At the HSE06 level, the carbon–hydrogen complex (C_Si–H_i) in 4H-silicon carbide (4H polytype, charge 0, spin 1/2, on the hexagonal site of Si, about Cs symmetry, nucleus: C with 3 C at 1.57 Å and 1 H at 1.65 Å, part of the defect and with the most spin) shows an isotropic ¹³C hyperfine coupling a of 103 MHz, an axial ¹³C hyperfine coupling b (A∥ = a + 2b) of 61.4 MHz, a net spin on the atom (in its Voronoi cell) of 0.524 electrons, a net s spin on the atom (in its PAW sphere) of 0.026 electrons and a net p spin on the atom (in its PAW sphere) of 0.334 electrons.